First-principles data

Compound & Space group & Case & Functional & Remark & Equilibrium activation energy of diffusion by vacancies, from its most stable site [eV] \\
\hline
cubic W & Im-3m, no. 229 & Sc in solid solution & optB86b-vdW on r2SCAN geometries & the same calculation in r2SCAN missed its lab check on differences between solutes & 4.99 \\